Simulation summary

Calculations on adsorbed Ni(CH2CHCH2)2 on the Ni-terminated δ-phase Ni2Si(100) slab (lattice parameters b < a < c) with a preadsorbed CH3 coverage of 6.7 nm⁻² (surface cell area 1.05 nm²) with r2SCAN+rVV10//rev-vdW-DF2 (remark: the same calculation in rev-vdW-DF2 missed its lab check on clean surfaces; it binds differently on the clean surface) yield an adsorption energy penalty vs. the clean surface (positive = weaker binding) of 2.81 eV.
Calculations on cleavage fracture on (10-10) planes in hexagonal hafnium boride (HfB2) (No. 191) (AlB2 prototype) with r²SCAN (remark: this method missed its lab check; r2SCAN probably overstates the clean faces' magnetism; leaves out plastic flow and lattice trapping) yield a Griffith K_Ic for the least tough crack-front direction of 2.12 MPa m^0.5 and a maximum Griffith mode-I fracture toughness over crack-front directions of 2.16 MPa m^0.5.